Simulation summary

LuLiRb2Cl6 (space group No. 225), sulfur-for-chlorine substitution, 1 in 24
functional: DD-r2SCANH
computed gap between filled and empty levels: 3.934 eV
net spin moment of the cell: 1 μB
largest spin moment on one atom: 0.523 μB

Ag3Rb2CsAs2 (space group No. 166), neutral vacancy on the arsenic sublattice, 32-atom cell
functional: LDA
computed gap between filled and empty levels: 0.000 eV

TiZrSi2Se2 (space group No. 99)
functional: LDA
computed gap between filled and empty levels: 0.000 eV

MoWS2SeTe (space group No. 156), neutral vacancy on the tellurium sublattice (site 2 of 2), 36-atom cell
functional: LDA
computed gap between filled and empty levels: 0.000 eV

Sr3Al2Ge4 (space group C2/m), Zn substituting for Al, 1 in 6
functional: WC
computed gap between filled and empty levels: 0.000 eV

Sn2Pb5S5Se2 (space group No. 8), neutral selenium-on-sulfur antisite defect (site 2 of 5), 42-atom cell
functional: HISS+SOC
computed gap between filled and empty levels: 0.188 eV

CaTiO3 (calcium titanium oxide) (space group No. 74), phosphorus-for-oxygen substitution (4-fold site), 1 in 24
functional: WC
computed gap between filled and empty levels: 0.412 eV

SnSi2Ge3 (space group No. 115), neutral vacancy on the silicon sublattice (site 1 of 2), 24-atom cell
functional: r2SCAN+rVV10
computed gap between filled and empty levels: 0.000 eV

HfSe3 (hafnium triselenide) (space group No. 11), silver-for-selenium substitution (site 2 of 3), 1 in 24
functional: HSE06
computed gap between filled and empty levels: 0.000 eV

GaB4As5 (space group No. 8), zinc-for-gallium substitution, 1 in 5
functional: LDA
remark: doubtful: the moment doesn't fit the electron count, so bands are partly filled on this k-mesh
computed gap between filled and empty levels: 0.000 eV

Sn2GeSi2 (space group No. 2), indium-for-germanium substitution, 1 in 6
functional: HSE06
computed gap between filled and empty levels: 0.000 eV

Nb4AsP3 (space group No. 7), neutral vacancy on the arsenic sublattice, 32-atom cell
functional: HSE06
remark: doubtful
computed gap between filled and empty levels: 0.000 eV